V3Zn6AlGa2 (C2/m) by PET-OMat-S (machine-learned potential) -> transverse speed of sound in a polycrystal 3.124 km/s, elastic Debye temperature 426.5 K
IrFe<sub>4</sub> (I4/m), +3% uniaxial strain along [110] by SevenNet-0 (machine-learned potential) -> lowest optical phonon at the zone centre (negative if imaginary) 112.7 cm⁻¹